Calculated properties

| Compound | Space group | Case | Method | Remark | Result |
|---|---|---|---|---|---|
| Sc4SiTe3 | I4/mmm | Se_Te defect (site 1 of 2), substituted fraction x = 1/15 | DFT-LDA | - | DOS near EF (about ±0.4 eV) 0.481 states/eV per atom |
| 2H-NbS2 | - | Ru_Nb defect, substituted fraction x = 1/8 | r2SCAN+rVV10 | - | DOS near EF (about ±0.4 eV) 0.416 states/eV per atom |
| RuCo2Ni | P-6m2 | - | SevenNet-l3i5 (machine-learned potential) | without LO-TO splitting | top zone-centre optical mode 288 cm-1 |
| V2CoOs | P4/mmm | - | OFR2 | - | DOS near EF (about ±0.4 eV) 0.822 states/eV per atom; DOS spin polarization near EF 40.91 %; largest single-site spin moment (m_max) 1.391 μB |